DFT results

aluminium (space group No. 225), substitutional Fe on the Al site at the 1/2⟨110⟩ edge dislocation, Burgers vector 1/2⟨110⟩, line along ⟨112⟩, glide plane (111), one defect per 9.8 Å of line by RPBE on PBEsol geometries (remark: the same calculation in r2SCAN missed its lab check) -> binding energy to the dislocation (positive = attractive) 0.26 eV
bare (0001) face of ruthenium, reaction [C6H13S]* + RuO4 → [C6H13S]ORuO3* at a full inhibitor layer of hexanethiol (bound by HexSH → C6H13S* + ½ H2; 5.7 per nm²), 1.57 nm² cell, gas at 10 Pa by transition-state theory on optB88-vdW//r2SCAN+rVV10 (remark: not checked against measurements; each molecule is taken to wait as the bound ion; from a constrained structure, not a true saddle; the adsorbed precursor is ionized, so this holds only at about one per cell; the top may be a constrained point on the way into the layer; with estimated vibrations) -> Arrhenius activation energy of the surface reaction starting from the adsorbed state at 250 °C 0.97 eV, base-10 logarithm of the unimolecular rate constant from the adsorbed state in s⁻¹ at 250 °C 2.7
InGaZnO4 (amorphous, low density, 4.75 g/cm³), Ga atom (bonded to 4 O; 2.30 Å from the defect) at interstitial H (charge -1; as a hydroxyl; nearest metals Ga at 2.3 Å, Zn at 2.5 Å, Ga at 2.7 Å, Ga at 2.8 Å and Zn at 3.0 Å) by HSE06 on r2SCAN geometries (remark: such values missed their lab check; a learned potential made the glass; it may ionize in a larger cell; metals trap two of the electrons, and in HSE06 such forms are almost never as stable as charge +1; includes a lasting rearrangement of the glass) -> NQCC C_Q for Ga-71 -14.6 MHz
fluorinated (10-10) facet of wurtzite-phase ZnO carrying 11.9 F per square nanometre, reaction Zn(hfac)* + F* + Hhfac(g) → Zn(hfac)2* + HF(g) at a top Zn atom (originally bonded to 4 F and 1 O), 1.34 nm² cell by ωB97M-V//r2SCAN+rVV10 (remark: not checked against measurements; the surface is metastable, as it has a lower form) -> reaction energy for uptake of the ligand -0.66 eV